Simulation summary

At the HISS level, the point defect Ir_As (3-fold site) in As2Se3 (diarsenic triselenide) (C2/m) (1-in-12 replacement) shows a calculated largest Eg near the Fermi energy of 1.242 eV and a calculated occupied-unoccupied gap of 1.242 eV. In experiments on undoped As2Se3 (amorphous), the optical gap is 1.76 eV (298 K, Tauc gap).

According to HSE06 hybrid DFT, ordered Ga0.25Al0.75P0.25Sb0.75 (Pm) has a calculated largest Eg near the Fermi energy of 0.926 eV and a calculated occupied-unoccupied gap of 0.926 eV.

At the LAK level, a neutral O vacancy (site 1 of 2) in Ge2HfTiO6 (R3m) (40-atom cell) shows a calculated largest Eg near the Fermi energy of 1.389 eV and a calculated occupied-unoccupied gap of 1.389 eV.

At the HSE06 hybrid DFT level, the point defect In_Cu in chalcopyrite-type CuPN2 (with 12.5% indium) shows a calculated largest Eg near the Fermi energy of 1.673 eV and a calculated occupied-unoccupied gap of 0.723 eV.

According to HSE06 hybrid DFT, In2GaPAs2 (P3m1) has a calculated largest Eg near the Fermi energy of 0.501 eV and a calculated occupied-unoccupied gap of 0.501 eV.

According to HSE06 hybrid DFT, the point defect P_Se in Ga2Se2Te (I41md) (1-in-12 replacement) has a calculated largest Eg near the Fermi energy of 2.125 eV and a calculated occupied-unoccupied gap of 0.000 eV.

At the HSE06 hybrid DFT level, the point defect C_Ge (site 2 of 2) in ordered Sn0.125Ge0.25Si0.625 (Pmm2) (1-in-8 replacement) shows a calculated largest Eg near the Fermi energy of 0.575 eV and a calculated occupied-unoccupied gap of 0.575 eV.

At the HSE06 hybrid DFT level, the point defect Tl_Hg in AgHg2GaSe4 (I-42m) (1-in-8 replacement) shows a calculated largest Eg near the Fermi energy of 0.262 eV and a calculated occupied-unoccupied gap of 0.000 eV.

At the HSE06 hybrid DFT level, the neutral point defect Vac_O (site 2 of 2) in HCrO2 (Cc) (32-atom simulation cell) shows a calculated largest Eg near the Fermi energy of 2.016 eV, a calculated occupied-unoccupied gap of 2.016 eV, a net spin magnetisation per cell of 0.000 μB and a largest on-site spin moment of 2.924 μB. In experiments on HCrO2 (phase not stated), the optical gap is 3.0 eV (n-type inner layer of passive film on Cr, pH 8.5 buffer, photocurrent spectroscopy).

According to HISS, ordered Cd0.4Zn0.6S0.6Se0.4 (Imm2) has a calculated largest Eg near the Fermi energy of 2.676 eV and a calculated occupied-unoccupied gap of 2.676 eV.

At the M08-SO level, the point defect In_Os in Cs2K2OsO4 (C2/m) (1-in-4 replacement) (remark: doubtful) shows a calculated largest Eg near the Fermi energy of 2.980 eV and a calculated occupied-unoccupied gap of 2.980 eV.

At the HSE06 hybrid DFT level, the neutral point defect Vac_N (3-fold site) in LaZn3N3 (P63/mmc) (42-atom simulation cell) shows a calculated largest Eg near the Fermi energy of 0.770 eV and a calculated occupied-unoccupied gap of 0.000 eV.